Computed values

Compound  Space group  Method  Result
monoclinic LiCuCdSiSe2S2  Pc  r²SCAN+rVV10  shear modulus G 21 GPa; Young's modulus (Y) 57 GPa
tetragonal CuZn2GaTe4  I-42m  r²SCAN+rVV10  static permittivity ε_s in the screened Coulomb potential of a point charge 11.5